Calculated properties

Formula	Space group	System	Theory	Remark	Result
Al(N(CH3)2)2(CH3) adsorbed on Al-terminated D023-ZrAl3(110)	-	-	rev-vdW-DF2	this method missed its lab check on binding energies	harmonic free energy of adsorption at 10 Pa and 200 °C -1.18 eV; harmonic free energy of adsorption at 10 Pa and 300 °C -0.85 eV; harmonic free energy of adsorption at 10 Pa and 400 °C -0.52 eV
amorphous InGaO_x (In/Ga = 1/2)	-	O atom (bonded to 2 In and 2 Ga; 3.36 Å from the defect) at interstitial H (charge +1; as a hydroxyl; nearest metals Ga at 2.4 Å, In at 2.6 Å, In at 2.7 Å, In at 2.9 Å and Ga at 3.1 Å)	LAK on r2SCAN geometries	such values missed their lab check; a learned potential made the glass	C_Q(¹⁷O) 4.78 MHz
clean monoclinic ZrO2(-111) surface	-	surface Zr atom (bonded to 6 O, and to F of the adsorbate; 1.3 Å below the adsorbate-free surface's top heavy atom; one of 2 alike) beside intact adsorbed BF3, surface coverage 0.75 nm⁻²	PBEsol ΔSCF on r2SCAN+rVV10 geometries	its lab check passed, but had no case like this; less sure for a transition metal in a compound	ΔE_B(Zr 3d5/2) relative to the substrate line 0.19 eV
diamond cubic Si	Fd-3m, #227	bismuth-carbon pair (Bi_Si–C_Si), spin magnetic moments of 0 and 1 μB in charge states +1 and 0, respectively	HSE06 hybrid DFT	such barriers missed their lab check, and real ones can be far lower	electron capture barrier from Marcus theory (initial charge state +1) 0.01 eV; classical thermal barrier for hole capture from the 1D configuration-coordinate model, starting charge state 0 0.12 eV; Marcus hole-capture barrier, q = 0 0.27 eV
amorphous 2:1:2 indium-gallium-zinc oxide	-	In atom (bonded to 6 O at 2.12 to 2.31 Å), quenched structure 6, no defects	HSE06 on r2SCAN geometries	such values missed their lab check, which had only other elements; a learned potential made the glass	C_Q(¹¹⁵In) -103 MHz
beta-Si3N4	P63/m	B on Si's site next to Mg on Si's site, charge -2, spin 1/2, about Cs symmetry, nucleus: Mg with 4 N at 1.93 to 2.00 Å, part of the defect, 2.0 Å from the atom with the most spin	HSE06 hybrid DFT	the isotropic part lacks core polarization	²⁵Mg A-tensor eigenvalue closest to zero 3.27 MHz; principal value of A(²⁵Mg) with the second-largest magnitude 3.59 MHz; ²⁵Mg principal hyperfine coupling constant of largest magnitude 3.83 MHz
Ti3SiC2	P63/mmc	Ge migration by the vacancy mechanism, on Si's site, paired with a vacancy of Si	r2SCAN meta-GGA	-	Bader atomic charge of germanium in the transition-state configuration -1.20 e; m_Ge at the TS 0.01 Bohr magnetons; relaxation volume at the saddle point 3.6 Å3; d_min(Ge-Si) at the TS 2.45 Å; d_min(Ge-Ti) at the TS 2.51 Å
added oxygen atom in amorphous TaB2	-	averaged over cells, excluding ZPE	PBEsol on rescaled r2SCAN geometries	not checked against measurements; a most stable site has a host atom moved to another place, and a lower one may have been missed; a learned potential made the glass	solution energy per atom at the most stable site relative to triplet O2 gas -2.44 eV
rock salt GaN with P on 4.17% of the anion sites	-	Ga48P2N46 cell at its equilibrium lattice parameters	r2SCAN+rVV10	this method missed its lab check	energy relative to the wurtzite-type (B4) structure 927.0 meV per formula unit
bare m-HfO2(-111)	-	band of the torsion of CH3 bonded to N (mixed with the skeletal bend at N bonded to two C and Hf; the 2nd highest in wavenumber of 3 such; one mode per cell) at the reacting site after the step SiMe2(NMe2)2 → SiMe2(NMe2)* + NMe2*, A_cell = 1.3 nm²	rev-vdW-DF2	not checked against measurements; the product may have lower forms	IR intensity per cell from the dynamic dipole normal to the surface 0.0 km/mol
zinc-blende AlSb	-	selenium-on-antimony substitution (Se_Sb), under the most favourable growth conditions for the dopant, Δμ_Se = -1.65 eV and Δμ_Sb = -0.48 eV relative to the elemental phases	r2SCAN+rVV10 with HSE06 band edges	not converged with the cell's size; not checked against measurements	energy of formation for net charge -1 with the electron chemical potential at the VBM 3.42 eV
a free-standing (010) film of 6 cation layers cut from polar orthorhombic (Pca21) Hf0.5Zr0.5O2	-	polar axis c, Hf and Zr in alternate planes, with 1 HF taken up on each face per 27 Å² cell	PBEsol on r2SCAN+rVV10 geometries	not checked against measurements; the bare film is only metastable	total-energy change on adsorption per HF added to the pristine slab (negative if stabilizing) -2.221 eV
amorphous In-Ga-Zn oxide (In:Ga:Zn = 2:3:1)	-	O atom (bonded to 1 In and 2 Ga at 1.81 to 2.11 Å), defect-free, quenched sample 6	HSE06 on r2SCAN geometries	such values missed their lab check; a learned potential made the glass	C_Q(¹⁷O) 4.41 MHz
the reaction Mo((CH3)3CN)2(N(CH3)2)2* → Mo(CH3C(CH2)(CH3)N)((CH3)3CN)(N(CH3)2)2* + H* on Mo(321) precovered with 5.4 Si per nm²	-	1.67 nm² cell	optB88-vdW//rev-vdW-DF2	the same calculation in rev-vdW-DF2 missed its lab check on clean surfaces' barriers	energy barrier for the surface reaction from the adsorbed initial state 0.76 eV; E_TS relative to the gas-phase reactant -2.17 eV
bulk Ga2O3	C2/m	etch reaction 1/2 Ga2O3(s) + 3 HCl(g) + 2 NMe3(g) → GaCl3(NMe3)2(g) + 1.5 H2O(g)	HSE06-D3(BJ)//r2SCAN+rVV10	only r2SCAN+rVV10 has a lab check's verdict	overall reaction energy per removed atom -2.38 eV
substitutional zinc (Zn_Hf) near the interface in an amorphous HfO2-on-In3GaZn2O8 stack, both layers amorphous	-	a-HfO2 side, 1.7 Å from interface 2, site with 6 O nearest neighbors	HSE06 hybrid DFT	one site in one model; a metastable level; not converged with the cell's size; this method missed its lab check	E_t − E_v (-1/-2), a-In3GaZn2O8 1.38 eV; trap level (-1/-2) below E_C of a-In3GaZn2O8 0.88 eV; E_t − E_v (-1/-2), a-HfO2 1.33 eV; trap level (-1/-2) below E_C of a-HfO2 4.22 eV